Computed values

r²SCAN run on Y2CBr in I41/amd, #141 finished: formation enthalpy = -0.85 eV per atom